Simulation summary

With rev-vdW-DF2//r2SCAN+rVV10, we obtain for the etch step (*Si)2(*SiH)SiH + HBr(g) → (*Si)2(*SiH)SiBr + H2(g) (HBr replacing H) on (2×1)-reconstructed Si(100) carrying one H on every dimer atom (surface area of 1.18 nm² per cell) (remark: r2SCAN+rVV10 missed its lab check on barriers) a reaction barrier with respect to the adsorbed reactant of 1.06 eV, a saddle-point energy relative to the separated reactants of 0.88 eV, an energy barrier of the back reaction from the adsorbed products of 1.85 eV and a largest cumulative energy rise from any state to a later one on the reaction and desorption pathway of 1.06 eV.